DFT results

otherwise adsorbate-free Si0.75Ge0.25(001) 2×1 surface, epitaxially strained to Si (−1.0%), reaction H* + H* → H2(g) (recombinative desorption) at the two atoms of one dimer (Si-H and Si-H), 2.36 nm² cell / r2SCAN+rVV10 (remark: not checked against measurements; one random arrangement of the alloy) / overall reaction energy, products separated: 2.02 eV / ΔE_rxn (adsorbed products, before desorption): 1.96 eV / E_des of the gaseous product: 0.06 eV
reaction TaBr* + H* → Ta* + HBr* on N-terminated ε-TaN(10-11) / optB88-vdW//rev-vdW-DF2 (remark: this method puts whole depositions too far uphill) / reaction energy for separately adsorbed reactants and products: 3.17 eV